Computed values

Task: estimate the DFT (r2SCAN) result for LaNiCu2Al4 [R-3m].
Answer: magnitude of CQ(Ni) 4.27 MHz, maximum nickel nuclear quadrupole resonance (NQR) frequency 2.14 MHz, electric field gradient Vzz at Cu -0.78 ×10²¹ V/m², η of the EFG at Cu 0.00, magnitude of CQ(Cu) 4.13 MHz and maximum copper nuclear quadrupole resonance (NQR) frequency 2.07 MHz

Task: estimate the DFT (r2SCAN) result for Nb2Ni2Zn [P4/mbm].
Answer: density of states at the Fermi level 0.80 per eV per atom